Calculations on Sc4AuSe2S (P2/m) with DFT-r2SCAN yield an electric field gradient (EFG) Vzz at sulfur nuclei of 1.09 ×10²¹ V/m², an electric field gradient asymmetry η at the sulfur nucleus of 0.88, an absolute value of eQV_zz/h at the sulfur nucleus of 1.82 MHz and a highest ν_NQR(S) of 1.02 MHz.